Calculated properties

[TiCl2(OH)2(H2O)2]⁻ anion in water, distorted O_h, 2S+1 = 2; B3LYP-D4/C-PCM with no outer waters; shortest Ti–Cl bond length: 2.497 angstrom; length of the longest titanium–chlorine bond: 2.512 angstrom; shortest bond distance r(Ti–OH): 1.880 angstrom; longest Ti–O(hydroxo) distance: 1.945 angstrom; distance from Ti to the nearest coordinated water oxygen: 2.320 angstrom; Ti–H2O bond length (max): 2.331 angstrom